| Formula | Symmetry | System | Method | Remark | Result |
|---|---|---|---|---|---|
| SnSi5C2Ge4 | P1, #1 | neutral Si vacancy (site 3 of 5), calculated in a cell of 24 atoms | r²SCAN | doubtful: the result may have an error that comes from the set-up or the analysis | mean outward relaxation of the nearest neighbours around the defect 0.347 Å |
| InMg4Sr2Ge3 | P-4m2, #115 | neutral Ge antisite on the Mg site (site 2 of 3), calculated in a cell of 30 atoms | HISS | - | mean density of states in a window of roughly ±0.4 eV centred on EF 0.180 states/eV per atom |
| CsO4Br(001) surface | I41/amd, #141 | film 18.5 angstroms in thickness | HSE | - | VBM depth below vacuum 8.55 eV |
| Co2Pt2Cu3 | C2/m | - | GGA-PBEsol | without LO-TO splitting | highest Γ-point phonon frequency 260 1/cm |